Computed values

3C-SiC(001) 2×1 covered by H, neutral B atom on Si's site, 1.52 nm² supercell
functional: r2SCAN+rVV10
remark: a carrier lies partly on the slab's underside; includes a rearrangement of the surface
mean boron–host bond length in the third atomic layer under a dimer row: 1.63 Å

H/AlN(0001), neutral B atom on Al's site, 75% H coverage of the top-layer atoms, lateral cell area 1.00 nm²
functional: r2SCAN+rVV10
mean length of the B atom's bonds to the host (in the top atomic layer (a covered site)): 1.68 Å
mean B–host bond distance, first atomic layer (threefold site): 1.53 Å
average bond distance ⟨r⟩ to the surrounding host atoms for B in the third atomic plane: 1.67 Å
mean B-host bond length in the fourth subsurface layer: 1.68 Å